crystal, symmetry, system, method, result
Cd5S2Te3, "Imm2, #44", -, PET-MAD-S 1.6 (machine-learned potential), G_VRH 14.38 GPa; modulus of elasticity (Hill average) 38.92 GPa; Poisson's ratio (Hill) 0.353; longitudinal wave speed cL in a polycrystal 3.416 km s⁻¹; shear sound speed (polycrystalline) 1.628 km s⁻¹; Debye temperature (elastic) 173.8 K
rutile-type magnesium hydride, -, 1.5 GPa, DFT-PBEsol, G_VRH 31.71 GPa; modulus of elasticity (Hill average) 80.35 GPa; c11 70.92 GPa; c12 50.62 GPa; c13 36.19 GPa
Hg2Zn4TeSSe4, "C2, #5", -, Stillinger-Weber (force field), G_VRH 25.55 GPa; modulus of elasticity (Hill average) 67.66 GPa; highest Γ-point phonon frequency of the simulation cell 410.0 cm-1; mixing enthalpy with respect to Imm2 HgZn2SSe2 and Imm2 HgZn2TeSe2 4.645 meV/atom; Poisson's ratio (Hill) 0.324; longitudinal wave speed cL in a polycrystal 3.936 km s⁻¹
SnGe3Si8, "P3m1, #156", -, PET-MAD-S 1.6 (machine-learned potential), G_VRH 46.28 GPa; modulus of elasticity (Hill average) 115.7 GPa; c11 143.9 GPa; c12 47.24 GPa; c13 38.08 GPa; c33 161.3 GPa
Ca2Mg3La, "P4/mmm, #123", -, SevenNet-0 (machine-learned potential), G_VRH 10.34 GPa; modulus of elasticity (Hill average) 27.45 GPa; c11 33.54 GPa; c12 23.16 GPa; c13 22.49 GPa; c33 34.80 GPa
PbGe3, "P-4m2, #115", -, PET-OMat-S (machine-learned potential), G_VRH 23.34 GPa; modulus of elasticity (Hill average) 59.95 GPa; c11 79.27 GPa; c12 25.57 GPa; c13 34.87 GPa; c33 67.35 GPa
PbAl2S4, "I422, #97", -, PET-OMat-S (machine-learned potential), G_VRH 16.05 GPa; modulus of elasticity (Hill average) 42.15 GPa; c11 50.21 GPa; c12 29.55 GPa; c13 19.09 GPa; c33 113.5 GPa
HfTiSi, "P4/nmm, #129", -, MACE-MPA-0 (machine-learned potential), G_VRH 72.72 GPa; modulus of elasticity (Hill average) 188.9 GPa; c11 185.5 GPa; c12 137.8 GPa; c13 118.0 GPa; c33 316.8 GPa
NbCo2B2, "I4/mmm, #139", -, PET-OMat-S (machine-learned potential), G_VRH 155.1 GPa; modulus of elasticity (Hill average) 390.4 GPa; c11 404.5 GPa; c12 187.5 GPa; c13 198.0 GPa; c33 457.1 GPa
Ti2VMoSi4, Pmm2, -, PET-OMat-S (machine-learned potential), G_VRH 65.03 GPa; modulus of elasticity (Hill average) 171.1 GPa; Poisson's ratio (Hill) 0.316; longitudinal wave speed cL in a polycrystal 6.898 km s⁻¹; shear sound speed (polycrystalline) 3.580 km s⁻¹; Debye temperature (elastic) 489.0 K
Hg3Ga3Sb2AsTe3, "Cm, #8", -, MACE-MPA-0 (machine-learned potential), G_VRH 17.62 GPa; modulus of elasticity (Hill average) 46.09 GPa; highest Γ-point phonon frequency of the simulation cell 201.2 cm-1; mixing enthalpy with respect to R3m HgGaSbTe and R3m HgGaAsTe 0.223 meV/atom; Poisson's ratio (Hill) 0.308; longitudinal wave speed cL in a polycrystal 3.123 km s⁻¹
LiCuZn2, "Immm, #71", -, PET-OMat-S (machine-learned potential), G_VRH 32.77 GPa; modulus of elasticity (Hill average) 86.06 GPa; highest Γ-point phonon frequency of the simulation cell 397.5 cm-1; Poisson's ratio (Hill) 0.313; longitudinal wave speed cL in a polycrystal 4.364 km s⁻¹; shear sound speed (polycrystalline) 2.276 km s⁻¹
In3SbSeS, "Cmcm, #63", -, PET-OMAD-S (machine-learned potential), G_VRH 22.50 GPa; modulus of elasticity (Hill average) 59.35 GPa; highest Γ-point phonon frequency of the simulation cell 223.2 cm-1; Poisson's ratio (Hill) 0.319; longitudinal wave speed cL in a polycrystal 3.615 km s⁻¹; shear sound speed (polycrystalline) 1.863 km s⁻¹
In6Te5S, "Cm, #8", -, PET-OMAD-S+D3(BJ) (machine-learned potential), G_VRH 13.65 GPa; modulus of elasticity (Hill average) 35.35 GPa; highest Γ-point phonon frequency of the simulation cell 267.0 cm-1; mixing enthalpy with respect to R-3m InTe and R-3m InS 9.987 meV/atom; Poisson's ratio (Hill) 0.295
CsZnInBr6, P312, -, PET-OMAD-S (machine-learned potential), G_VRH 5.88 GPa; modulus of elasticity (Hill average) 15.61 GPa; c11 29.60 GPa; c12 13.47 GPa; c13 10.17 GPa; c33 16.64 GPa
W6Al2GaC3, "Cm, #8", -, SevenNet-0 (machine-learned potential), G_VRH 49.97 GPa; modulus of elasticity (Hill average) 138.2 GPa; highest Γ-point phonon frequency of the simulation cell 626.2 cm-1; mixing enthalpy with respect to R3m W2GaC and R3m W2AlC -0.857 meV/atom; Poisson's ratio (Hill) 0.383; longitudinal wave speed cL in a polycrystal 4.489 km s⁻¹
Sc6TaO12, R-3, -, DFT-PBEsol, G_VRH 68.21 GPa; modulus of elasticity (Hill average) 180.3 GPa; c11 252.6 GPa; c12 135.4 GPa; c13 109.1 GPa; c33 305.6 GPa
HgZn5S4Te2, "Cm, #8", -, PET-MAD-S 1.6 (machine-learned potential), G_VRH 25.93 GPa; modulus of elasticity (Hill average) 68.04 GPa; Poisson's ratio (Hill) 0.312; longitudinal wave speed cL in a polycrystal 4.200 km s⁻¹; shear sound speed (polycrystalline) 2.196 km s⁻¹; Debye temperature (elastic) 255.6 K
PdPt4Ag4, "I4/mmm, #139", -, MACE-MPA-0 (machine-learned potential), G_VRH 44.64 GPa; modulus of elasticity (Hill average) 121.3 GPa; c11 219.3 GPa; c12 90.74 GPa; c13 124.2 GPa; c33 178.0 GPa
MgGaAlSe2Te2, "C2, #5", -, PET-MAD-S 1.6 (machine-learned potential), G_VRH 18.98 GPa; modulus of elasticity (Hill average) 47.95 GPa; Poisson's ratio (Hill) 0.263; longitudinal wave speed cL in a polycrystal 3.679 km s⁻¹; shear sound speed (polycrystalline) 2.085 km s⁻¹; Debye temperature (elastic) 224.6 K
FeCo3Mn4, "Im-3m, #229", -, PET-OMat-S (machine-learned potential), G_VRH 93.75 GPa; modulus of elasticity (Hill average) 233.6 GPa; c11 240.9 GPa; c12 109.2 GPa; c44 118.8 GPa; Poisson's ratio (Hill) 0.246
Ta2SiC, "P63/mmc, #194", -, SevenNet-0 (machine-learned potential), G_VRH 77.69 GPa; modulus of elasticity (Hill average) 209.5 GPa; c11 302.1 GPa; c12 174.0 GPa; c13 202.3 GPa; c33 311.3 GPa
BaSr3Zn4O8, "Pm, #6", -, rigid-ion Morse (force field), G_VRH 39.08 GPa; modulus of elasticity (Hill average) 102.8 GPa; highest Γ-point phonon frequency of the simulation cell 764.1 cm-1; mixing enthalpy with respect to Pnma SrZnO2 and Pnma BaZnO2 5.400 meV/atom; Poisson's ratio (Hill) 0.315; longitudinal wave speed cL in a polycrystal 5.029 km s⁻¹
Zr4Au, "I4/mmm, #139", -, MACE-MPA-0 (machine-learned potential), G_VRH 31.58 GPa; modulus of elasticity (Hill average) 86.42 GPa; c11 163.2 GPa; c12 71.48 GPa; c13 102.2 GPa; c33 112.6 GPa
vanadium monosulfide, "P-6m2, #187", -, PET-OMAD-S (machine-learned potential), G_VRH 119.9 GPa; modulus of elasticity (Hill average) 292.4 GPa; c11 289.0 GPa; c12 97.54 GPa; c13 97.26 GPa; c33 420.3 GPa
ZnAsInS4, "Imma, #74", -, PET-MAD-S 1.6+D3(BJ) (machine-learned potential), G_VRH 29.41 GPa; modulus of elasticity (Hill average) 78.19 GPa; Poisson's ratio (Hill) 0.330; longitudinal wave speed cL in a polycrystal 5.129 km s⁻¹; shear sound speed (polycrystalline) 2.586 km s⁻¹; Debye temperature (elastic) 314.5 K
Ag2HgSnS4, "I-42m, #121", -, MACE-MPA-0 (machine-learned potential), G_VRH 13.45 GPa; modulus of elasticity (Hill average) 36.87 GPa; c11 55.34 GPa; c12 44.48 GPa; c13 42.84 GPa; c33 57.18 GPa
Pb3MgS4, "R-3m, #166", -, PET-MAD-S 1.6 (machine-learned potential), G_VRH 29.22 GPa; modulus of elasticity (Hill average) 75.44 GPa; c11 89.27 GPa; c12 40.18 GPa; c13 46.27 GPa; c33 99.71 GPa
Ni2ZrTiO6, "R3, #146", -, rigid-ion Morse (force field), G_VRH 73.84 GPa; modulus of elasticity (Hill average) 192.6 GPa; highest Γ-point phonon frequency of the simulation cell 800.0 cm-1; mixing enthalpy with respect to R-3 NiTiO3 and R-3 NiZrO3 2.813 meV/atom; Poisson's ratio (Hill) 0.304; longitudinal wave speed cL in a polycrystal 7.033 km s⁻¹
half-Heusler VRuSb, -, -, DFT-PBEsol, G_VRH 50.48 GPa; modulus of elasticity (Hill average) 138.4 GPa; c11 254.8 GPa; c12 141.8 GPa; c44 46.82 GPa
K2AlGaS4, "C2, #5", -, PET-OMAD-S (machine-learned potential), G_VRH 8.85 GPa; modulus of elasticity (Hill average) 22.71 GPa; highest Γ-point phonon frequency of the simulation cell 463.2 cm-1; mixing enthalpy with respect to C2/c KAlS2 and C2/c KGaS2 0.325 meV/atom; Poisson's ratio (Hill) 0.282; longitudinal wave speed cL in a polycrystal 3.483 km s⁻¹
Sr2ZnNAs, "P21/m, #11", -, PET-OMat-S (machine-learned potential), G_VRH 31.93 GPa; modulus of elasticity (Hill average) 79.13 GPa; Poisson's ratio (Hill) 0.239; longitudinal wave speed cL in a polycrystal 4.442 km s⁻¹; shear sound speed (polycrystalline) 2.601 km s⁻¹; Debye temperature (elastic) 301.1 K